DFT results

[r²SCAN + a Boltzmann size-effect model] AlMgSi in #62, (001)-oriented single crystal, current direction [010], completely diffuse boundary scattering at the surfaces (remark: not checked against measurements; its bulk resistivity comes from a calculation that missed its lab check): thin-film resistivity at 295 K and 5 nm thickness = 19.8 μΩ cm, thin-film resistivity at 295 K and 10 nm thickness = 14.3 μΩ cm, thin-film resistivity at 295 K and 20 nm thickness = 11.3 μΩ cm
[r²SCAN + a Boltzmann size-effect model] RuLu in #221, (111)-oriented single crystal, current direction [10-1], completely diffuse boundary scattering at the surfaces (remark: not checked against measurements; its bulk resistivity comes from a calculation that missed its lab check): thin-film resistivity at 295 K and 5 nm thickness = 16.0 μΩ cm, thin-film resistivity at 295 K and 10 nm thickness = 11.6 μΩ cm, thin-film resistivity at 295 K and 20 nm thickness = 9.18 μΩ cm
[r²SCAN+SOC + a Boltzmann size-effect model] AlZr2 in #140, orientation-averaged, single crystal, diffuse surface scattering (p = 0) (remark: not checked against measurements; its bulk resistivity comes from a calculation that missed its lab check): thin-film resistivity at 295 K and 5 nm thickness = 59.3 μΩ cm, thin-film resistivity at 295 K and 10 nm thickness = 52.1 μΩ cm, thin-film resistivity at 295 K and 20 nm thickness = 48.8 μΩ cm, thin-film resistivity at 295 K and 50 nm thickness = 46.9 μΩ cm
[r²SCAN + a Boltzmann size-effect model] CuMg2 in #70, top surface (110), transport along [1-10], monocrystalline, completely diffuse boundary scattering, a shortest and c longest lattice parameter (remark: not checked against measurements; its bulk resistivity comes from a calculation that missed its lab check): thin-film resistivity at 295 K and 5 nm thickness = 16.0 μΩ cm, thin-film resistivity at 295 K and 10 nm thickness = 11.8 μΩ cm, thin-film resistivity at 295 K and 20 nm thickness = 9.27 μΩ cm
[RPBE + a Boltzmann size-effect model] L10 GaTi in #123, orientation-averaged, single crystal, diffuse surface scattering (p = 0) (remark: not checked against measurements; its bulk resistivity comes from a calculation that missed its lab check): thin-film resistivity at 295 K and 5 nm thickness = 30.0 μΩ cm, thin-film resistivity at 295 K and 10 nm thickness = 24.4 μΩ cm, thin-film resistivity at 295 K and 20 nm thickness = 21.6 μΩ cm, thin-film resistivity at 295 K and 50 nm thickness = 20.0 μΩ cm
[PBEsol + a Boltzmann size-effect model] IrLi in #187, orientation-averaged, single crystal, diffuse surface scattering (p = 0) (remark: not checked against measurements; its bulk resistivity comes from a calculation that missed its lab check): thin-film resistivity at 295 K and 5 nm thickness = 820 μΩ cm, thin-film resistivity at 295 K and 10 nm thickness = 590 μΩ cm, thin-film resistivity at 295 K and 20 nm thickness = 468 μΩ cm, thin-film resistivity at 295 K and 50 nm thickness = 397 μΩ cm
[r²SCAN + a Boltzmann size-effect model] L10 CdPt, (001)-oriented single crystal, current direction [100], completely diffuse boundary scattering at the surfaces (remark: not checked against measurements; its bulk resistivity comes from a calculation that missed its lab check): thin-film resistivity at 295 K and 5 nm thickness = 21.0 μΩ cm, thin-film resistivity at 295 K and 10 nm thickness = 13.4 μΩ cm, thin-film resistivity at 295 K and 20 nm thickness = 9.01 μΩ cm
[r²SCAN + a Boltzmann size-effect model] C15 ScAl2, (111) single crystal, in-plane transport perpendicular to [10-1], fully diffuse surface scattering (p = 0) (remark: not checked against measurements; its bulk resistivity comes from a calculation that missed its lab check): thin-film resistivity at 295 K and 5 nm thickness = 28.9 μΩ cm, thin-film resistivity at 295 K and 10 nm thickness = 22.5 μΩ cm, thin-film resistivity at 295 K and 20 nm thickness = 19.1 μΩ cm
[PBEsol + a Boltzmann size-effect model] hcp rhenium in #194, (11-20) single crystal, in-plane transport perpendicular to [0001], fully diffuse surface scattering (p = 0) (remark: the lattice has imaginary phonons at 295 K in one or more functionals): thin-film resistivity at 295 K and 5 nm thickness = 20.7 μΩ cm, thin-film resistivity at 295 K and 10 nm thickness = 17.3 μΩ cm, thin-film resistivity at 295 K and 20 nm thickness = 15.6 μΩ cm
[r²SCAN + a Boltzmann size-effect model] Pd5Ca in #191, orientation-averaged, single crystal, diffuse surface scattering (p = 0) (remark: not checked against measurements; its bulk resistivity comes from a calculation that missed its lab check): thin-film resistivity at 295 K and 5 nm thickness = 31.1 μΩ cm, thin-film resistivity at 295 K and 10 nm thickness = 25.5 μΩ cm, thin-film resistivity at 295 K and 20 nm thickness = 22.6 μΩ cm, thin-film resistivity at 295 K and 50 nm thickness = 21.0 μΩ cm
[r²SCAN+SOC + a Boltzmann size-effect model] WRh3 in P63/mmc, averaged over orientations, single crystal with fully diffuse surfaces (remark: not checked against measurements; its bulk resistivity comes from a calculation that missed its lab check): thin-film resistivity at 295 K and 5 nm thickness = 35.0 μΩ cm, thin-film resistivity at 295 K and 10 nm thickness = 29.0 μΩ cm, thin-film resistivity at 295 K and 20 nm thickness = 25.8 μΩ cm, thin-film resistivity at 295 K and 50 nm thickness = 23.9 μΩ cm
[r²SCAN + a Boltzmann size-effect model] ScGe2 in Cmcm, (101) top surface, current along [10-1], single crystal with fully diffuse surfaces (remark: not checked against measurements; its bulk resistivity comes from a calculation that missed its lab check): thin-film resistivity at 295 K and 5 nm thickness = 25.3 μΩ cm, thin-film resistivity at 295 K and 10 nm thickness = 20.8 μΩ cm, thin-film resistivity at 295 K and 20 nm thickness = 18.5 μΩ cm
[r²SCAN + a Boltzmann size-effect model] TiB in Pnma, (101) top surface, current along [010], single crystal with fully diffuse surfaces (remark: not checked against measurements; its bulk resistivity comes from a calculation that missed its lab check): thin-film resistivity at 295 K and 5 nm thickness = 13.4 μΩ cm, thin-film resistivity at 295 K and 10 nm thickness = 11.4 μΩ cm, thin-film resistivity at 295 K and 20 nm thickness = 10.4 μΩ cm
[r²SCAN + a Boltzmann size-effect model] Re2C in #194, (10-11)-oriented single crystal, current direction [-12-10], completely diffuse boundary scattering at the surfaces (remark: not checked against measurements; its bulk resistivity comes from a calculation that missed its lab check): thin-film resistivity at 295 K and 5 nm thickness = 25.3 μΩ cm, thin-film resistivity at 295 K and 10 nm thickness = 18.5 μΩ cm, thin-film resistivity at 295 K and 20 nm thickness = 14.8 μΩ cm
[r²SCAN + a Boltzmann size-effect model] Ni2CaP2 in #139, (101)-oriented single crystal, current direction [010], completely diffuse boundary scattering at the surfaces (remark: not checked against measurements; its bulk resistivity comes from a calculation that missed its lab check): thin-film resistivity at 295 K and 5 nm thickness = 32.5 μΩ cm, thin-film resistivity at 295 K and 10 nm thickness = 25.1 μΩ cm, thin-film resistivity at 295 K and 20 nm thickness = 21.3 μΩ cm
[r²SCAN + a Boltzmann size-effect model] LiPt in P-6m2, (10-10) top surface, current in that plane and perpendicular to [-12-10], single crystal with fully diffuse surfaces (remark: not checked against measurements; its bulk resistivity comes from a calculation that missed its lab check): thin-film resistivity at 295 K and 5 nm thickness = 47.0 μΩ cm, thin-film resistivity at 295 K and 10 nm thickness = 31.0 μΩ cm, thin-film resistivity at 295 K and 20 nm thickness = 21.8 μΩ cm
[r²SCAN + a Boltzmann size-effect model] YIr2Si2 in I4/mmm, (001) top surface, current in that plane and perpendicular to [100], single crystal with fully diffuse surfaces (remark: not checked against measurements; its bulk resistivity comes from a calculation that missed its lab check): thin-film resistivity at 295 K and 5 nm thickness = 49.3 μΩ cm, thin-film resistivity at 295 K and 10 nm thickness = 37.7 μΩ cm, thin-film resistivity at 295 K and 20 nm thickness = 31.2 μΩ cm
[r²SCAN + a Boltzmann size-effect model] YNi4Si in Cmmm, (101) top surface, current along [10-1], single crystal with fully diffuse surfaces, with the a axis shorter than b (remark: not checked against measurements; its bulk resistivity comes from a calculation that missed its lab check): thin-film resistivity at 295 K and 5 nm thickness = 30.6 μΩ cm, thin-film resistivity at 295 K and 10 nm thickness = 23.9 μΩ cm, thin-film resistivity at 295 K and 20 nm thickness = 20.5 μΩ cm
[r²SCAN + a Boltzmann size-effect model] damiaoite (In2Pt), (110) single crystal, in-plane transport perpendicular to [1-10], fully diffuse surface scattering (p = 0) (remark: not checked against measurements; its bulk resistivity comes from a calculation that missed its lab check): thin-film resistivity at 295 K and 5 nm thickness = 12.4 μΩ cm, thin-film resistivity at 295 K and 10 nm thickness = 9.49 μΩ cm, thin-film resistivity at 295 K and 20 nm thickness = 7.75 μΩ cm
[r²SCAN + a Boltzmann size-effect model] NiAs-type SnCu, (0001)-oriented single crystal, current direction [11-20], completely diffuse boundary scattering at the surfaces (remark: not checked against measurements; its bulk resistivity comes from a calculation that missed its lab check): thin-film resistivity at 295 K and 5 nm thickness = 16.1 μΩ cm, thin-film resistivity at 295 K and 10 nm thickness = 10.9 μΩ cm, thin-film resistivity at 295 K and 20 nm thickness = 8.04 μΩ cm
[r²SCAN + a Boltzmann size-effect model] Ni2SrGe in #194, (10-11) single crystal, in-plane transport perpendicular to [-12-10], fully diffuse surface scattering (p = 0) (remark: not checked against measurements; its bulk resistivity comes from a calculation that missed its lab check): thin-film resistivity at 295 K and 5 nm thickness = 209 μΩ cm, thin-film resistivity at 295 K and 10 nm thickness = 148 μΩ cm, thin-film resistivity at 295 K and 20 nm thickness = 115 μΩ cm
[r²SCAN + a Boltzmann size-effect model] Mo3Al8 in #12, (010) single crystal, in-plane transport perpendicular to [100], fully diffuse surface scattering (p = 0) (remark: not checked against measurements; its bulk resistivity comes from a calculation that missed its lab check; it has a gap in HSE06, so may be no metal): thin-film resistivity at 295 K and 5 nm thickness = 438 μΩ cm, thin-film resistivity at 295 K and 10 nm thickness = 321 μΩ cm, thin-film resistivity at 295 K and 20 nm thickness = 251 μΩ cm
[r²SCAN + a Boltzmann size-effect model] WAl5 in #182, (10-10)-oriented single crystal, current direction [-12-10], completely diffuse boundary scattering at the surfaces (remark: not checked against measurements; its bulk resistivity comes from a calculation that missed its lab check): thin-film resistivity at 295 K and 5 nm thickness = 25.7 μΩ cm, thin-film resistivity at 295 K and 10 nm thickness = 18.7 μΩ cm, thin-film resistivity at 295 K and 20 nm thickness = 14.6 μΩ cm
[r²SCAN + a Boltzmann size-effect model] Mg in I4/mmm, (100) top surface, current along [001], single crystal with fully diffuse surfaces (remark: in this method it relaxed into a higher symmetry; the lattice has imaginary phonons at 295 K in one or more functionals): thin-film resistivity at 295 K and 5 nm thickness = 10.9 μΩ cm, thin-film resistivity at 295 K and 10 nm thickness = 7.38 μΩ cm, thin-film resistivity at 295 K and 20 nm thickness = 5.39 μΩ cm
[r²SCAN + a Boltzmann size-effect model] V3PN in #63, (110) single crystal, in-plane transport perpendicular to [1-10], fully diffuse surface scattering (p = 0) (remark: not checked against measurements; its bulk resistivity comes from a calculation that missed its lab check; the mean free path is too short for Boltzmann transport to be reliable): thin-film resistivity at 295 K and 5 nm thickness = 59.6 μΩ cm, thin-film resistivity at 295 K and 10 nm thickness = 55.4 μΩ cm, thin-film resistivity at 295 K and 20 nm thickness = 53.5 μΩ cm
[r²SCAN + a Boltzmann size-effect model] nickel monosilicide (NiSi) in #59, (100) top surface, current along [010], single crystal, fully diffuse surfaces, setting with a < b (remark: not checked against measurements; its bulk resistivity comes from a calculation that missed its lab check): thin-film resistivity at 295 K and 5 nm thickness = 21.7 μΩ cm, thin-film resistivity at 295 K and 10 nm thickness = 16.7 μΩ cm, thin-film resistivity at 295 K and 20 nm thickness = 13.8 μΩ cm
[r²SCAN + a Boltzmann size-effect model] L12 Ir3Zr, (110) single crystal, in-plane transport perpendicular to [001], fully diffuse surface scattering (p = 0) (remark: not checked against measurements; its bulk resistivity comes from a calculation that missed its lab check): thin-film resistivity at 295 K and 5 nm thickness = 16.4 μΩ cm, thin-film resistivity at 295 K and 10 nm thickness = 13.1 μΩ cm, thin-film resistivity at 295 K and 20 nm thickness = 11.2 μΩ cm
[RPBE + a Boltzmann size-effect model] RhMg2 in #139, orientation-averaged, single crystal, diffuse surface scattering (p = 0) (remark: not checked against measurements; its bulk resistivity comes from a calculation that missed its lab check): thin-film resistivity at 295 K and 5 nm thickness = 19.0 μΩ cm, thin-film resistivity at 295 K and 10 nm thickness = 13.3 μΩ cm, thin-film resistivity at 295 K and 20 nm thickness = 10.1 μΩ cm, thin-film resistivity at 295 K and 50 nm thickness = 8.03 μΩ cm
[r²SCAN + a Boltzmann size-effect model] ZrGa2-type TiAl2, top-surface normal (100), J in the surface plane, J ⊥ [001], single crystal, p = 0, b > a setting (remark: not checked against measurements; its bulk resistivity comes from a calculation that missed its lab check): thin-film resistivity at 295 K and 5 nm thickness = 46.5 μΩ cm, thin-film resistivity at 295 K and 10 nm thickness = 32.1 μΩ cm, thin-film resistivity at 295 K and 20 nm thickness = 24.3 μΩ cm
[PBEsol + a Boltzmann size-effect model] delta-Al3Pd2, orientation-averaged, single crystal, diffuse surface scattering (p = 0) (remark: not checked against measurements; its bulk resistivity comes from a calculation that missed its lab check): thin-film resistivity at 295 K and 5 nm thickness = 19.4 μΩ cm, thin-film resistivity at 295 K and 10 nm thickness = 13.4 μΩ cm, thin-film resistivity at 295 K and 20 nm thickness = 9.98 μΩ cm, thin-film resistivity at 295 K and 50 nm thickness = 7.75 μΩ cm
[PBEsol + a Boltzmann size-effect model] AlPdLu in #189, (0001) single crystal, in-plane transport perpendicular to [11-20], fully diffuse surface scattering (p = 0) (remark: not checked against measurements; its bulk resistivity comes from a calculation that missed its lab check; the lattice has imaginary phonons at 295 K in one or more functionals): thin-film resistivity at 295 K and 5 nm thickness = 50.5 μΩ cm, thin-film resistivity at 295 K and 10 nm thickness = 45.1 μΩ cm, thin-film resistivity at 295 K and 20 nm thickness = 41.9 μΩ cm
[RPBE + a Boltzmann size-effect model] AlTiAu2 in #225, (110) single crystal, in-plane transport perpendicular to [1-10], fully diffuse surface scattering (p = 0) (remark: not checked against measurements; its bulk resistivity comes from a calculation that missed its lab check; the lattice has imaginary phonons at 295 K in one or more functionals): thin-film resistivity at 295 K and 5 nm thickness = 61.6 μΩ cm, thin-film resistivity at 295 K and 10 nm thickness = 56.5 μΩ cm, thin-film resistivity at 295 K and 20 nm thickness = 53.9 μΩ cm